Calculated properties

amorphous In-Ga-Zn oxide (In:Ga:Zn = 1:3:2), Zn atom (bonded to 5 O; to 4 O without the defect; 2.46 Å from the defect) at interstitial H (charge +1; as a hydroxyl; nearest metals Zn at 2.4 Å, In at 2.4 Å, Zn at 2.5 Å, Zn at 2.7 Å and Zn at 2.7 Å) / LAK on r2SCAN geometries (remark: such values missed their lab check; a learned potential made the glass) / quadrupole coupling C_Q of ⁶⁷Zn 28.3 MHz
GeI$_4$ on clean Cu(111), coverage 1.14 per nm², reacted: split into GeI (on Cu) and 3 × I (on Cu), 3 Ge-I bonds opened / r2SCAN+rVV10 (remark: this method missed its lab check) / reactive adsorption energy from the gas (negative if exothermic) -5.39 eV
aqueous oxidation of the Si-Si bond of SiH(GeH3)2-SiH3 (a cluster model of SiGe) by peracetic acid, one-step oxidation pathway at c$_{etchant}$ = 1 M, model with 3 additional explicit H₂O / ωB97M-V/SMD//B3LYP-D4 (remark: this method missed its lab check) / Gibbs energy of the reactant complex relative to the separated reactants (25 °C) 22.6 kJ/mol / Gibbs energy of the transition state relative to the separated reactants (2 Si-O bonds form, Si-Si breaks, O-O breaks and 2 H transfers, 25 °C) 114.6 kJ/mol / Gibbs energy of the product complex relative to the separated reactants (25 °C) -461.7 kJ/mol
a Si dangling bond (backed by two Si and one O) with As in place of the Si near the interface of HfO2/SiO2 on Si(001), 0.6 Å into the Si from interface 1, the upper (001) face of Si against SiO2 / DFT (r2SCAN) (remark: one site in one model; not checked against measurements) / passivation reaction energy (negative if exothermic) exchanging atoms with grey As and Si (Fermi level at mid-gap of Si) 0.00 eV
a-SiO$_2$ (4.1 OH/nm²), trimethylaluminium adsorbed, slab cell with a surface area of 1.45 nm² / optB88-vdW//r2SCAN+rVV10 (remark: not checked against measurements; one patch of a glass that a learned potential made; the slab has a lower form) / molecular adsorption energy (negative if bound) -1.08 eV
ZnO(0001) (wurtzite, hydroxylated, 5.6 bridging OH/nm²), surface Zn atom (bonded to 3 O, and to Cl of the adsorbate; 1.1 Å below the adsorbate-free surface's top heavy atom; one of 2 alike) beside the adsorbed product of the step O-H* + ZrCl4 → O-ZrCl3* + HCl, areal coverage of 0.92 per square nanometer / r2SCAN on r2SCAN+rVV10 geometries (remark: the slab has an unscreened polarization field; the product may have lower forms) / Bader charge of Zn (ground state) 1.30 e / Bader charge of Zn (with the core hole, counting its charge) 1.87 e
oxygen vacancy near the a-Al$_2$O$_3$/a-InGaZnO$_4$ interface, 2.0 Å into the amorphous Al2O3 from interface 2, total charge +2, reaction: H in the O vacancy + H on a nearby anion → the vacancy + H2 / HSE06 + transition-state theory with a kT/h prefactor (remark: one path at one site in one model; may include a change elsewhere in the stack; not checked against measurements) / log10 of the zero-point-corrected reverse rate per second (at 125 °C) 2.8 / log10 of the zero-point-corrected reverse rate per second (at 400 °C) 7.2
reaction cyclo[CH(SiCl)CHCHCHCH]* → (Cp)* + SiCl* on Ni/Si-terminated NiSi(010) (axes b < a < c) / harmonic transition-state theory on optB88-vdW//rev-vdW-DF2 (remark: the same calculation in rev-vdW-DF2 missed its lab check on barriers) / log10 of the forward rate constant in s⁻¹ (200 °C) 6.9 / log10 of the forward rate constant in s⁻¹ (300 °C) 8.1 / log10 of the forward rate constant in s⁻¹ (400 °C) 9.0 / log10 of the backward rate constant in s⁻¹ (300 °C, per site at unit coverages) 5.8
gaseous Fe(C4H6), name: (butadiene)iron / r2SCAN-D4//ωB97X-D3(BJ) (remark: the triplet is spin-contaminated, so the true gap may differ much) / electronic energy of the triplet relative to the quintet 0.39 eV
AlN(10$\bar{1}$0) with 1 ML NH$_2$ atop surface Al and 1 ML H atop surface N (one per site), band of the Mo-Cl stretch of Cl bonded to Mo (one mode per cell) at the reacting site after the step N-H* + MoO2Cl2 → N-MoO2Cl* + HCl, A$_{cell}$ = 0.9 nm² / r2SCAN+rVV10 (remark: the product may have lower forms) / mean length of the stretching bonds 2.382 Å / Cartesian force constant between the bond's two atoms (along the bond) 6.9 eV/Å²
gas-phase reaction SiH3(tBu) → SiH3 + tBu / r2SCAN-D4//PBE0-D3(BJ) / bond dissociation enthalpy at 298 K 290.9 kJ/mol
perovskite-type BaTiO$_3$ in which calcium replaces 5 of the barium atoms in 8 formula units, one quasi-random cell, stress-free, space group Pmm2, pseudocubic axes a ≤ b ≤ c, single domain at 0 K and fixed strain / r2SCAN+rVV10 with PBEsol's Born charges and ε∞ (remark: this method missed its lab check; the perovskite cell's tilts and polarity may come from its cation order; the cell is polar, so this may be a frozen ferroelectric's response) / permittivity between fields of ±1 MV/cm (along a) 127 / polarization induced by 1 MV/cm (along a) 11.16 μC/cm² / energy density stored at 1 MV/cm (along a) 5.03 J/cm³
mono-H-terminated Si(100)-(2×1) (one H bonded to each dimer atom), etch step H2O2(g) → H2O (near the surface, with no covalent bond to it) + O (on its neighbour Si and the site's own Si), with the surface's Si-Si (the named bond) parted (the first reaction of H2O2 near the Si-Si back bond of (*Si)SiF3; once the site has reacted with 2 HF), A = 1.18 nm² per surface cell / transition-state theory on RPBE//r2SCAN+rVV10 (remark: r2SCAN+rVV10 missed its lab check on barriers; another bond may react more easily) / log10 of the rate of crossing the barrier in s⁻¹ (from the gas at 1 Torr, per free site, 25 °C) -11.9 / log10 of the rate of crossing the barrier in s⁻¹ (from the gas at 1 Torr, per free site, 250 °C) -6.1 / log10 of the rate of crossing the barrier in s⁻¹ (from the gas at 1 Torr, per free site, 600 °C) -2.9
HCl-mediated Y–O bond scission in the Y$_2$O$_3$ model cluster YF$_2$(H$_2$O)-OY(OH)$_2$(H$_2$O) in water, 1 M pre-complexed etchant, +3 explicit H2O, new metal-ligand bond forms first / ωB97M-V/SMD//B3LYP-D4 (remark: this method missed its lab check; rough, as its top isn't a saddle; the metal has fewer neighbors than in many solids, so may react far more easily than its film; the metal may hold too few waters; ωB97M-V's barriers on metals are below measured ones; forms with a further bridge, which can be much lower, were left out) / Gibbs energy barrier at 25 °C (largest rise from the reactants or any minimum reached first) 46.9 kJ/mol / log10 of the Eyring rate per bond in s⁻¹ (25 °C, 1 mol/L of preassociated etchant) 4.6
cubic PtAl$_2$ (platinum dialuminide) in No. 225, O hopping between interstitial positions / r2SCAN+rVV10 + harmonic transition-state theory on rescaled r2SCAN geometries and vibrations (remark: not checked against measurements; a lower, broken-up form of the interstitial isn't counted) / log10 of the diffusivity in m²/s (100 °C) -10.2 / log10 of the diffusivity in m²/s (400 °C) -8.8 / log10 of the diffusivity in m²/s (800 °C) -8.2 / activation energy of diffusion (Arrhenius slope at 400 °C) 0.22 eV / log10 of the diffusion prefactor D0 in m²/s (400 °C) -7.2
antipolar orthorhombic (Pbca) ZrO$_2$ doped with 6.25 cat.% Ce, epitaxially strained to the (001) plane of the polar phase at -2% biaxial strain, in its own lowest-energy orientation, single Zr$_{30}$Ce$_2$O$_{64}$ SQS / r2SCAN+rVV10 (remark: not checked against measurements) / shortest edge of the pseudocubic cell 4.986 Å / middle edge of the pseudocubic cell 5.183 Å / longest edge of the pseudocubic cell 5.285 Å